r2SCAN+rVV10 with HSE06 band edges predicts that tetragonal AlGaAs2(001) [zincblende (100)] grown on cubic SrO(100) has a band offset VBM(AlGaAs2) − VBM(SrO) of 2.54 eV and a band offset CBM(AlGaAs2) − CBM(SrO) of -0.481 eV.